First-principles data

amorphous InGaZnO4 generated with a cooling rate of 270 K/ps, Zn atom (bonded to 4 O at 1.95 to 2.02 Å), pristine, quenched model 7 | DFT (r2SCAN) (remark: such values missed their lab check; a learned potential made the glass) | quadrupole coupling C_Q of ⁶⁷Zn: 10.0 MHz | field-gradient asymmetry η: 0.47
methylated amorphous SiO2 (a model of SiOCH), with 2.8 Si-CH3 and 1.4 OH per nm², reaction O-H* + BuCN → O-(BuCN·H)* (BuCN = pentanenitrile), 1.45 nm² cell | ωB97M-V//r²SCAN+rVV10 (remark: r2SCAN+rVV10 missed its lab check on barriers; one patch of a glass that a learned potential made; the slab may have a lower form) | activation barrier (from the adsorbed state): 2.35 eV | transition-state energy (relative to the separated reactants): 1.40 eV
monoclinic HfO2, Si replacing Hf complexed with an interstitial F atom, charge -1, C1 symmetry, local vibrational mode: the 2nd highest of 4, mainly a stretch of O-Si | RPBE at r²SCAN's lattice (remark: its lab check passed, but had no case like this) | harmonic wavenumber: 1019 cm-1
CHCHC adsorbed on Ru(0001) | rev-vdW-DF2 (remark: this method missed its lab check) | formation energy (against CH4(g) and H2(g)): 2.56 eV
wurtzite Al0.67Sc0.33N with Ga on 50% of the cation sites, stress-free, one quasi-random Ga24Sc16Al8N48 cell | DFT (LDA) | static permittivity perpendicular to c (at fixed strain): 10.65 | static permittivity along c (at fixed strain): 13.42
Sn(NMe2)4 adsorbed on bare Mo(110), intact molecule, surface coverage 0.89 nm^-2 | rev-vdW-DF2 (remark: at best metastable, as a reacted form is lower in r2SCAN+rVV10) | shortest bond from adsorbate N to surface Mo: 2.22 Å
gaseous Ti(OMe)3(SMe), name: (methanethiolato)trimethoxotitanium | ωB97M-V//ωB97X-D3(BJ) (remark: not checked against measurements) | vertical ionization energy: 8.32 eV | adiabatic ionization energy: 7.78 eV | adiabatic electron affinity: 1.05 eV | anion vertical detachment energy: 1.71 eV
Si, substitutional Ta impurity, charge state -1, 2 unpaired electrons, free-carrier scattering neglected, defect concentration 1 × 10²⁰ cm⁻³, T = 300 K, RTA | r²SCAN + T-matrix and Boltzmann transport (remark: this method missed its lab check on dopants that give free carriers; leaves out scattering by the defect's spin or reorientation) | phonon frequency (below which 50% of the heat is carried): 3.1 THz | phonon mean free path (below which 50% of the heat is carried): 91 nm
wurtzite GaN [P63mc], Sb on N's site, charge +1, spin 1/2, about C1 symmetry, nucleus: Ga with 3 N at 1.92 to 1.94 Å and 1 Sb at 2.41 Å, 2.41 Å from the atom with the most spin | r²SCAN on HSE06 geometries | quadrupole coupling eQVzz/h of ⁶⁹Ga: 17.3 MHz | net spin on the atom (in its Voronoi cell): 0.016 electrons
W [Im-3m, cubic], copper impurity atom on the (110) facet, Cu embedded in the topmost layer midway between steps, replacing one W, Cu–Cu spacing 8.2 Å parallel to the steps, which run along [1-11] between 11.6 Å terraces on non-reconstructed vicinal (5 4 -1) | DFT-PBEsol | height above the unrelaxed terrace: -0.12 Å | shortest Cu-W distance: 2.66 Å